Within DFT (PBEsol), a nanosheet of Ge₂SeTe (-1.5% uniaxial strain along the shortest lattice vector) is found to have a unit-cell parameter a of 3.994 Å, a b of 4.241 Å, an average nearest-neighbour interatomic distance of 2.595 Å, a thickness d from the bottommost to the topmost atom of 2.843 Å, a min. Te–1NN distance of 2.725 Å and a distance from Te to its farthest first-shell neighbor of 2.808 Å.